Calculated properties

Within hybrid DFT (HSE06), the (F<sub>i</sub> + Ca<sub>Ga</sub>) complex in wurtzite GaN in P6<sub>3</sub>mc, no. 186 (charge -1, spin 1/2, about C1 symmetry, nucleus: Ga with 4 N at 1.89 to 1.94 Å, 1.89 Å from the atom with the most spin) (remark: the isotropic part lacks core polarization) is found to have an isotropic ⁶⁹Ga hyperfine coupling a of -123 MHz and an axial ⁶⁹Ga hyperfine coupling b (A∥ = a + 2b) of 5.31 MHz.